Relaxed structures from a DFT study of MgCp2 adsorbed on fluorinated rutile SnO2(110), with 4.7 terminal F and 4.7 bridging F per nm²

They can include metastable forms and reference structures, such as a clean host or a free molecule. Learned potentials proposed many of the starting structures, and made any amorphous part.

A slab (C10F24H10MgO84Sn48), relaxed in r2SCAN+rVV10 with the first 78 atoms held:
177
Lattice="11.7086 0 0 4.0184 10.9974 0 0 0 35" pbc="T T F"
F 2.622 1.834 5.001
F 5.241 3.667 5.001
F 7.865 5.499 5.001
F 10.487 7.33 5.001
F 13.108 9.16 5.001
F 4.019 10.996 5
F 7.162 0.92 5.77
F 9.783 2.751 5.77
F 12.404 4.586 5.769
F 3.317 6.419 5.77
F 5.939 8.251 5.77
F 8.559 10.085 5.769
Sn 11.705 0.003 6.897
Sn 2.618 1.837 6.897
Sn 5.239 3.67 6.898
Sn 7.86 5.502 6.898
Sn 10.481 7.336 6.897
Sn 13.102 9.168 6.897
O 9.626 0.186 7.003
O 4.697 1.655 7.011
O 12.247 2.019 7.004
O 7.318 3.487 7.01
O 3.159 3.853 7.006
O 9.939 5.321 7.011
O 5.781 5.686 7.006
O 12.559 7.154 7.012
O 8.402 7.519 7.005
O 3.473 8.987 7.01
O 11.023 9.352 7.005
O 6.094 10.82 7.011
Sn 5.851 0.004 7.1
Sn 8.472 1.837 7.101
Sn 11.093 3.67 7.098
Sn 13.714 5.503 7.1
Sn 4.627 7.336 7.1
Sn 7.248 9.169 7.099
O 7.161 0.921 8.353
O 9.782 2.755 8.352
O 12.402 4.587 8.352
O 3.316 6.42 8.352
O 5.937 8.254 8.352
O 8.558 10.087 8.352
O 11.704 0.006 8.982
O 2.617 1.838 8.983
O 5.239 3.671 8.984
O 7.86 5.503 8.984
O 10.481 7.336 8.983
O 13.102 9.17 8.983
Sn 1.308 0.92 10.277
Sn 3.929 2.753 10.277
Sn 6.55 4.586 10.278
Sn 9.171 6.419 10.278
Sn 11.792 8.252 10.277
Sn 14.413 10.085 10.277
O 9.217 0.771 10.363
Sn 7.162 0.921 10.416
O 5.106 1.071 10.364
O 11.839 2.604 10.364
Sn 9.783 2.753 10.415
O 7.727 2.903 10.363
O 2.751 4.437 10.364
Sn 12.404 4.586 10.414
O 10.348 4.736 10.364
O 5.373 6.27 10.362
Sn 3.317 6.42 10.415
O 12.969 6.569 10.362
O 7.994 8.103 10.363
Sn 5.938 8.252 10.415
O 3.882 8.402 10.363
O 10.614 9.936 10.362
Sn 8.559 10.085 10.415
O 6.503 10.235 10.362
O 11.706 0.004 11.594
O 2.618 1.837 11.595
O 5.239 3.671 11.595
O 7.86 5.504 11.595
O 10.482 7.336 11.595
O 13.102 9.169 11.594
O 7.169 0.925 12.458
O 9.791 2.759 12.467
O 12.405 4.587 12.47
O 3.317 6.419 12.471
O 5.931 8.247 12.469
O 8.551 10.08 12.458
Sn 11.705 0.004 13.63
Sn 2.616 1.837 13.627
Sn 5.24 3.671 13.627
Sn 7.86 5.503 13.631
Sn 10.481 7.335 13.627
Sn 13.104 9.169 13.626
Sn 5.85 0.004 13.737
O 9.649 0.156 13.719
O 4.675 1.686 13.713
O 12.271 1.986 13.727
O 7.296 3.521 13.717
O 3.185 3.817 13.732
O 9.915 5.354 13.725
O 5.805 5.652 13.728
O 12.535 7.189 13.729
O 8.424 7.486 13.72
O 3.45 9.021 13.724
O 11.045 9.32 13.715
O 6.071 10.851 13.717
Sn 8.481 1.844 13.763
Sn 11.096 3.672 13.788
Sn 13.715 5.503 13.783
Sn 4.625 7.335 13.789
Sn 7.239 9.163 13.766
O 7.152 0.92 15.067
O 9.774 2.75 15.107
O 12.403 4.588 15.103
O 3.316 6.421 15.104
O 5.944 8.26 15.11
O 8.563 10.092 15.071
O 0 0 15.725
O 2.63 1.812 15.72
O 5.258 3.65 15.721
O 7.86 5.501 15.726
O 10.465 7.351 15.719
O 13.095 9.188 15.719
Sn 3.922 2.764 16.942
Sn 11.798 8.244 16.942
Sn 1.304 0.922 16.965
Sn 6.548 4.589 16.967
Sn 9.173 6.414 16.965
Sn 14.416 10.082 16.965
O 9.217 0.73 17.136
Sn 7.165 0.924 17.101
O 11.86 2.57 17.109
O 2.773 4.406 17.096
O 10.322 4.765 17.113
O 5.397 6.238 17.114
O 12.947 6.602 17.102
O 8.032 8.088 17.144
O 3.863 8.435 17.118
O 10.635 9.911 17.141
Sn 8.559 10.079 17.109
O 5.086 1.094 17.164
Sn 9.787 2.754 17.185
O 7.687 2.916 17.151
Sn 12.404 4.587 17.179
Sn 3.316 6.419 17.18
Sn 5.936 8.25 17.188
O 6.508 10.277 17.161
F 11.704 0.006 18.322
F 2.624 1.844 18.319
F 5.231 3.656 18.326
F 7.858 5.503 18.324
F 10.482 7.348 18.32
F 13.087 9.176 18.324
F 7.079 0.813 19.124
F 9.741 2.711 19.101
F 12.398 4.596 19.092
F 3.32 6.418 19.094
F 5.991 8.277 19.106
F 8.719 10.132 19.136
H 4.1 1.443 19.98
H 11.694 8.247 20.265
Mg 10.001 10.871 20.384
H 5.533 3.501 20.892
C 4.508 1.545 20.975
C 11.312 8.939 20.999
H 12.968 10.462 21.136
C 5.168 2.673 21.483
C 12.015 10.106 21.499
H 9.375 8.044 21.566
C 10.113 8.821 21.692
C 4.147 0.737 22.088
H 7.479 10.899 22.056
C 11.25 10.675 22.507
C 10.065 9.881 22.658
C 5.237 2.569 22.909
H 7.475 0.556 23.083
C 4.619 1.406 23.286
H 9.389 9.914 23.496
H 5.711 3.287 23.561
H 4.511 1.026 24.29

A slab (C10F24H10MgO84Sn48), relaxed in r2SCAN+rVV10 with the first 78 atoms held:
177
Lattice="11.7086 0 0 4.0184 10.9974 0 0 0 35" pbc="T T F"
F 2.622 1.834 5.001
F 5.241 3.667 5.001
F 7.865 5.499 5.001
F 10.487 7.33 5.001
F 13.108 9.16 5.001
F 4.019 10.996 5
F 7.162 0.92 5.77
F 9.783 2.751 5.77
F 12.404 4.586 5.769
F 3.317 6.419 5.77
F 5.939 8.251 5.77
F 8.559 10.085 5.769
Sn 11.705 0.003 6.897
Sn 2.618 1.837 6.897
Sn 5.239 3.67 6.898
Sn 7.86 5.502 6.898
Sn 10.481 7.336 6.897
Sn 13.102 9.168 6.897
O 9.626 0.186 7.003
O 4.697 1.655 7.011
O 12.247 2.019 7.004
O 7.318 3.487 7.01
O 3.159 3.853 7.006
O 9.939 5.321 7.011
O 5.781 5.686 7.006
O 12.559 7.154 7.012
O 8.402 7.519 7.005
O 3.473 8.987 7.01
O 11.023 9.352 7.005
O 6.094 10.82 7.011
Sn 5.851 0.004 7.1
Sn 8.472 1.837 7.101
Sn 11.093 3.67 7.098
Sn 13.714 5.503 7.1
Sn 4.627 7.336 7.1
Sn 7.248 9.169 7.099
O 7.161 0.921 8.353
O 9.782 2.755 8.352
O 12.402 4.587 8.352
O 3.316 6.42 8.352
O 5.937 8.254 8.352
O 8.558 10.087 8.352
O 11.704 0.006 8.982
O 2.617 1.838 8.983
O 5.239 3.671 8.984
O 7.86 5.503 8.984
O 10.481 7.336 8.983
O 13.102 9.17 8.983
Sn 1.308 0.92 10.277
Sn 3.929 2.753 10.277
Sn 6.55 4.586 10.278
Sn 9.171 6.419 10.278
Sn 11.792 8.252 10.277
Sn 14.413 10.085 10.277
O 9.217 0.771 10.363
Sn 7.162 0.921 10.416
O 5.106 1.071 10.364
O 11.839 2.604 10.364
Sn 9.783 2.753 10.415
O 7.727 2.903 10.363
O 2.751 4.437 10.364
Sn 12.404 4.586 10.414
O 10.348 4.736 10.364
O 5.373 6.27 10.362
Sn 3.317 6.42 10.415
O 12.969 6.569 10.362
O 7.994 8.103 10.363
Sn 5.938 8.252 10.415
O 3.882 8.402 10.363
O 10.614 9.936 10.362
Sn 8.559 10.085 10.415
O 6.503 10.235 10.362
O 11.706 0.004 11.594
O 2.618 1.837 11.595
O 5.239 3.671 11.595
O 7.86 5.504 11.595
O 10.482 7.336 11.595
O 13.102 9.169 11.594
O 7.161 0.922 12.47
O 9.775 2.75 12.467
O 12.397 4.583 12.457
O 3.322 6.425 12.457
O 5.944 8.258 12.467
O 8.558 10.087 12.47
Sn 11.705 0.005 13.63
Sn 2.617 1.837 13.627
Sn 5.24 3.671 13.627
Sn 7.86 5.504 13.63
Sn 10.48 7.337 13.627
Sn 13.102 9.171 13.627
O 9.65 0.154 13.721
O 4.671 1.691 13.729
O 12.269 1.988 13.714
O 7.295 3.522 13.724
O 3.182 3.821 13.71
O 9.915 5.353 13.717
Sn 13.714 5.503 13.74
O 5.804 5.655 13.713
O 12.538 7.186 13.711
O 8.425 7.485 13.721
O 3.451 9.02 13.717
O 11.048 9.317 13.723
O 6.07 10.853 13.724
Sn 5.851 0.005 13.782
Sn 8.47 1.836 13.787
Sn 11.085 3.666 13.765
Sn 4.635 7.342 13.764
Sn 7.25 9.171 13.787
O 7.162 0.921 15.1
O 9.792 2.758 15.105
O 12.412 4.588 15.07
O 3.313 6.413 15.067
O 5.93 8.246 15.105
O 8.558 10.085 15.1
O 11.704 0.01 15.724
O 2.599 1.855 15.717
O 5.227 3.694 15.716
O 7.855 5.506 15.723
O 10.488 7.321 15.716
O 13.115 9.158 15.716
Sn 3.936 2.744 16.939
Sn 11.785 8.263 16.945
Sn 1.308 0.921 16.966
Sn 6.55 4.585 16.965
Sn 9.166 6.424 16.961
Sn 14.41 10.091 16.962
O 9.243 0.745 17.104
O 5.083 1.102 17.089
O 7.705 2.939 17.103
Sn 12.398 4.59 17.112
O 10.345 4.778 17.13
O 5.367 6.229 17.148
Sn 3.316 6.426 17.107
O 12.95 6.599 17.122
O 8.009 8.07 17.105
O 3.844 8.419 17.131
O 10.636 9.905 17.094
O 6.476 10.268 17.107
Sn 7.161 0.922 17.177
O 11.879 2.596 17.151
Sn 9.779 2.755 17.182
O 2.769 4.412 17.151
Sn 5.938 8.256 17.182
Sn 8.558 10.086 17.177
F 11.705 0.005 18.318
F 2.623 1.849 18.317
F 5.229 3.669 18.313
F 7.858 5.505 18.316
F 10.487 7.331 18.311
F 13.103 9.162 18.312
F 7.166 0.917 19.086
F 9.823 2.792 19.096
F 12.498 4.736 19.122
F 3.158 6.378 19.117
F 5.885 8.218 19.098
F 8.557 10.08 19.087
H 3.195 3.789 19.764
H 11.663 8.288 20.293
Mg 13.535 5.774 20.41
C 3.207 3.872 20.84
C 12.171 7.648 20.997
H 4.773 5.394 21.209
H 14.113 8.687 21.306
H 10.649 6.053 21.396
H 1.849 2.219 21.461
C 4.073 4.664 21.595
C 11.616 6.482 21.615
C 13.445 7.876 21.556
C 2.554 2.989 21.74
C 13.679 6.871 22.528
C 12.546 6.005 22.554
C 3.925 4.284 22.997
C 3.011 3.273 23.071
H 12.421 5.148 23.198
H 2.829 6.811 23.179
H 4.455 4.743 23.817
H 2.672 2.773 23.965
